DFT results

r²SCAN on HSE06 geometries predicts that a F interstitial defect neighboring substitutional Mg on the Si site in 4H-CSi (4H polytype, charge 0, spin 1/2, on the quasi-cubic site of Si, about Cs symmetry, nucleus: Si with 4 C at 1.85 to 1.90 Å, 1.85 Å from the atom with the most spin, mean of 2 alike) (remark: the isotropic part lacks core polarization) has an isotropic ²⁹Si hyperfine coupling a of 26.5 MHz and an axial ²⁹Si hyperfine coupling b (A∥ = a + 2b) of -0.54 MHz. DD-PBE0 on HSE06 geometries predicts that Zn on a lattice site neighboring Te on a lattice site in Si (charge +1, spin 1/2, about Cs symmetry, nucleus: Si with 4 Si at 2.36 to 2.37 Å, 3.8 Å from the atom with the most spin, mean of 2 alike) (remark: probably depends on the cell's size; the isotropic part lacks core polarization) has an isotropic ²⁹Si hyperfine coupling a of -5.73 MHz and an axial ²⁹Si hyperfine coupling b (A∥ = a + 2b) of -3.75 MHz. HSE06 gives Cr on Si's site in Si2N2O (Cmc21) (charge -2, spin 2, about C1 symmetry, nucleus: Si with 1 O at 1.63 Å and 3 N at 1.64 to 1.74 Å, 3.04 Å from the atom with the most spin) (remark: the isotropic part lacks core polarization) an isotropic ²⁹Si hyperfine coupling a of -8.28 MHz and an axial ²⁹Si hyperfine coupling b (A∥ = a + 2b) of -0.61 MHz. r²SCAN on HSE06 geometries gives substitutional Al on the Si site neighboring substitutional Al on the Si site in zircon-type HfO₄Si (charge -1, spin 1/2, about Cs symmetry, nucleus: Si with 4 O at 1.62 to 1.63 Å, 3.95 Å from the atom with the most spin) (remark: this charge is never the stable one; the isotropic part lacks core polarization) an isotropic ²⁹Si hyperfine coupling a of 1.05 MHz and an axial ²⁹Si hyperfine coupling b (A∥ = a + 2b) of -0.17 MHz. PBEsol on HSE06 geometries gives a Li interstitial defect neighboring substitutional N on the O site in quartz (O₂Si) (P3₂21) (charge -1, spin 1/2, about C1 symmetry, nucleus: Si with 4 O at 1.60 to 1.62 Å, 3.14 Å from the atom with the most spin) (remark: this charge is never the stable one; the isotropic part lacks core polarization) an isotropic ²⁹Si hyperfine coupling a of -36.7 MHz and an axial ²⁹Si hyperfine coupling b (A∥ = a + 2b) of -1.26 MHz. HSE06 gives substitutional Si on the Hf site neighboring substitutional Sc on the Hf site in monoclinic HfO₂ (charge -2, spin 1/2, about C1 symmetry, nucleus: Si with 3 O at 1.66 to 1.68 Å, part of the defect and with the most spin) (remark: the isotropic part lacks core polarization) an isotropic ²⁹Si hyperfine coupling a of -1630 MHz and an axial ²⁹Si hyperfine coupling b (A∥ = a + 2b) of -61.2 MHz. DD-PBE0 on HSE06 geometries predicts that Ag on Si's site in zinc-blende SiGe (F-43m) (an ordered alloy, charge 0, spin 1/2, about Cs symmetry, nucleus: Si with 4 Ge at 2.40 to 2.42 Å, 2.4 Å from the atom with the most spin, mean of 2 alike) (remark: not the lowest state that a search found; not HSE06's ground state; may be spin-contaminated; sensitive to the k-mesh; rough, as it's sensitive to the k-mesh; the isotropic part lacks core polarization) has an isotropic ²⁹Si hyperfine coupling a of 11.0 MHz and an axial ²⁹Si hyperfine coupling b (A∥ = a + 2b) of 2.09 MHz. DD-PBE0 on HSE06 geometries predicts that a Si-on-N antisite neighboring substitutional Al on the Si site in beta-N₄Si₃ (P6₃/m) (charge +1, spin 1/2, on the N site with 3 Si at a mean 1.73 Å, about C1 symmetry, nucleus: Si with 3 N at 1.70 to 1.73 Å and 1 Si at 2.21 Å, 2.21 Å from the atom with the most spin) (remark: this charge is never the stable one; the isotropic part lacks core polarization) has an isotropic ²⁹Si hyperfine coupling a of -33.0 MHz and an axial ²⁹Si hyperfine coupling b (A∥ = a + 2b) of -4.50 MHz.